Computed values

amorphous InGaZnO$_{4}$ generated with a cooling rate of 3 K/ps, O atom (bonded to 1 In, 1 Ga and 2 Zn; to 1 Ga and 2 Zn without the defect; 3.85 Å from the defect) at an O vacancy (charge +2; the missing O was bonded to 3 Ga; nearest metals Ga at 1.7 Å, Ga at 2.1 Å, Ga at 2.7 Å, Ga at 2.7 Å and In at 3.3 Å)
functional: r²SCAN
remark: such values missed their lab check; a learned potential made the glass; includes a lasting rearrangement of the glass
¹⁷O NMR quadrupolar coupling parameter C_Q: 2.74 MHz
electric field gradient asymmetry parameter: 0.33